## amorphous Zr32Al29Hf25Si14 oxide
r2SCAN+rVV10 results
remark: a learned potential made the glass
dens.: 5.432 g/cm^3
Young's modulus E: 127 GPa
mean cationic coordination number ⟨CN⟩: 5.46
average bond length: 1.996 Å
energy of formation: -3.44 eV atom⁻¹

## amorphous B47Al33Si20 oxide
r2SCAN+rVV10 results
remark: a learned potential made the glass
dens.: 2.271 g/cm^3
Young's modulus E: 60.2 GPa
mean cationic coordination number ⟨CN⟩: 3.66
average bond length: 1.588 Å
energy of formation: -2.81 eV atom⁻¹

## La14.6Zr14.6Hf7.3O59N4.4 glass
r2SCAN+rVV10 results
remark: a learned potential made the glass
dens.: 6.517 g/cm^3
Young's modulus E: 108 GPa
mean cationic coordination number ⟨CN⟩: 6.48
average bond length: 2.293 Å
energy of formation: -3.57 eV atom⁻¹

## amorphous B64P14Mg13Si9 oxide
r2SCAN+rVV10 results
remark: a learned potential made the glass
dens.: 2.229 g/cm^3
Young's modulus E: 43.5 GPa
mean cationic coordination number ⟨CN⟩: 3.55
average bond length: 1.535 Å
energy of formation: -2.59 eV atom⁻¹

## Y-Al-Ta-O glass (cation ratio Y:Al:Ta = 44:31:25)
r2SCAN+rVV10 results
remark: a learned potential made the glass
dens.: 5.645 g/cm^3
Young's modulus E: 116 GPa
mean cationic coordination number ⟨CN⟩: 5.75
average bond length: 2.105 Å
energy of formation: -3.47 eV atom⁻¹

## glassy cobalt-silicon-boron (64 at.% Co, 9 at.% Si and 27 at.% B)
r2SCAN results
remark: a learned potential made the glass
dens.: 7.679 g/cm^3
mean coordination number ⟨r⟩: 11.7
average bond length: 2.355 Å
energy of formation: -0.0675 eV atom⁻¹

## Y-Hf-Al-O glass (cation ratio Y:Hf:Al = 50:32:18)
r2SCAN+rVV10 results
remark: a learned potential made the glass
dens.: 6.319 g/cm^3
Young's modulus E: 115 GPa
mean cationic coordination number ⟨CN⟩: 6.02
average bond length: 2.174 Å
energy of formation: -3.71 eV atom⁻¹

## Zn-Hf-O glass (cation ratio Zn:Hf = 75:25)
r2SCAN+rVV10 results
remark: a learned potential made the glass
dens.: 6.882 g/cm^3
Young's modulus E: 105 GPa
mean cationic coordination number ⟨CN⟩: 4.70
average bond length: 2.024 Å
energy of formation: -2.25 eV atom⁻¹

## glassy cobalt-yttrium-boron (56 at.% Co, 24 at.% Y and 20 at.% B)
r2SCAN results
remark: a learned potential made the glass
dens.: 6.616 g/cm^3
mean coordination number ⟨r⟩: 11.2
average bond length: 2.648 Å
energy of formation: -0.0869 eV atom⁻¹

## Hf-Zr-Al-O glass (cation ratio Hf:Zr:Al = 40:35:25)
r2SCAN+rVV10 results
remark: a learned potential made the glass
dens.: 6.685 g/cm^3
Young's modulus E: 135 GPa
mean cationic coordination number ⟨CN⟩: 5.87
average bond length: 2.048 Å
energy of formation: -3.58 eV atom⁻¹

## Ge-Bi-La-O glass (cation ratio Ge:Bi:La = 39:38:23)
r2SCAN+rVV10 results
remark: a learned potential made the glass
dens.: 6.497 g/cm^3
Young's modulus E: 56.7 GPa
mean cationic coordination number ⟨CN⟩: 5.29
average bond length: 2.208 Å
energy of formation: -2.08 eV atom⁻¹

## amorphous In40Sn26Mg24Ga10 oxide
r2SCAN+rVV10 results
remark: a learned potential made the glass
dens.: 5.988 g/cm^3
Young's modulus E: 116 GPa
mean cationic coordination number ⟨CN⟩: 5.40
average bond length: 2.084 Å
energy of formation: -2.02 eV atom⁻¹

## glassy cobalt-niobium-scandium (68 at.% Co, 18 at.% Nb and 14 at.% Sc)
r2SCAN results
remark: a learned potential made the glass
dens.: 7.726 g/cm^3
mean coordination number ⟨r⟩: 12.4
average bond length: 2.684 Å
energy of formation: 0.0104 eV atom⁻¹

## ITO glass (In:Sn = 73:27)
r2SCAN+rVV10 results
remark: a learned potential made the glass
dens.: 6.831 g/cm^3
Young's modulus E: 112 GPa
mean cationic coordination number ⟨CN⟩: 5.78
average bond length: 2.138 Å
energy of formation: -1.78 eV atom⁻¹

## Si32.6Al2.1O59.5N5.9 glass
a learned potential results
dens.: 2.322 g/cm^3
number density: 69.76 atoms/nm³
mean cationic coordination number: 3.993

## Mg-doped ZrO2 glass (22 cation % Mg)
r2SCAN+rVV10 results
remark: a learned potential made the glass
dens.: 5.146 g/cm^3
Young's modulus E: 134 GPa
mean cationic coordination number ⟨CN⟩: 6.12
average bond length: 2.111 Å
energy of formation: -3.54 eV atom⁻¹

## Hf18.1Si16.1O60.5N5.3 glass
r2SCAN+rVV10 results
remark: a learned potential made the glass
dens.: 5.931 g/cm^3
Young's modulus E: 105 GPa
mean cationic coordination number ⟨CN⟩: 4.97
average bond length: 1.925 Å
energy of formation: -3.15 eV atom⁻¹

## Al-Sn-Zn-O glass (cation ratio Al:Sn:Zn = 40:31:29)
r2SCAN+rVV10 results
remark: a learned potential made the glass
dens.: 5.053 g/cm^3
Young's modulus E: 125 GPa
mean cationic coordination number ⟨CN⟩: 4.85
average bond length: 1.949 Å
energy of formation: -2.28 eV atom⁻¹

## amorphous Si42Se58
r2SCAN+rVV10 results
remark: a learned potential made the glass
dens.: 3.137 g/cm^3
Young's modulus E: 18.7 GPa
mean coordination number ⟨r⟩: 2.85
average bond length: 2.307 Å
energy of formation: -0.328 eV atom⁻¹

## Si35.8Sr6.8O15.5N41.9 glass
r2SCAN+rVV10 results
remark: a learned potential made the glass
dens.: 3.144 g/cm^3
Young's modulus E: 145 GPa
mean cationic coordination number ⟨CN⟩: 4.43
average bond length: 1.957 Å
energy of formation: -1.61 eV atom⁻¹

## amorphous Sn68Ga32 oxide
r2SCAN+rVV10 results
remark: a learned potential made the glass
dens.: 6.179 g/cm^3
Young's modulus E: 124 GPa
mean cationic coordination number ⟨CN⟩: 5.54
average bond length: 2.020 Å
energy of formation: -1.80 eV atom⁻¹

## amorphous Hf75Zr19Al6 oxide
r2SCAN+rVV10 results
remark: a learned potential made the glass
dens.: 8.466 g/cm^3
Young's modulus E: 160 GPa
mean cationic coordination number ⟨CN⟩: 6.37
average bond length: 2.100 Å
energy of formation: -3.68 eV atom⁻¹

## amorphous Co56B24P11Ta9
r2SCAN results
remark: a learned potential made the glass
dens.: 9.132 g/cm^3
average bond length: 2.411 Å
energy of formation: -0.172 eV atom⁻¹

## amorphous In59Sn41 oxide
r2SCAN+rVV10 results
remark: a learned potential made the glass
dens.: 6.749 g/cm^3
Young's modulus E: 117 GPa
mean cationic coordination number ⟨CN⟩: 5.80
average bond length: 2.129 Å
energy of formation: -1.77 eV atom⁻¹